Computed values

single H atom on suspended graphene containing a double vacancy, where it lands; r2SCAN+rVV10; max. harmonic vib. freq. of the guest (frozen host) 2845 cm-1; harmonic frequency of the adsorbate's 2nd highest mode (frozen substrate) 1122 cm-1; 3rd highest harmonic normal-mode frequency of the guest with all host atoms frozen 990 cm-1
one H2 molecule on a suspended 1H-MoS2 monolayer with a MoS₆ vacancy (one Mo plus its six S neighbours), at the transition state for passing through; r2SCAN+rVV10 (remark: the gas bonds to the opening on its way, and may stay there; the molecule splits and forms again on the way; the molecule can also react with the sheet; within the noise); ω_harm of the guest (frozen membrane, 5th highest mode) 87 cm-1
one Ne atom on free-standing monolayer 1H-WS2 with a vacancy of one W and three of its S neighbours (cut from the upper face), at the transition state for passing through; r2SCAN+rVV10 (remark: the defect has reconstructed, with an atom moved to another site); max. harmonic vib. freq. of the guest (frozen host) 330 cm-1; harmonic frequency of the adsorbate's 2nd highest mode (frozen substrate) 232 cm-1
one F atom on free-standing monolayer 1H-WSe2 with two Se vacancies, one in each face and as close as they can be, at the transition state for passing through; r2SCAN+rVV10 (remark: bonds of the sheet break open); max. harmonic vib. freq. of the guest (frozen host) 524 cm-1; harmonic frequency of the adsorbate's 2nd highest mode (frozen substrate) 244 cm-1; 3rd-highest guest vibrational wavenumber in the frozen-sheet harmonic approximation, imaginary as negative -151 cm-1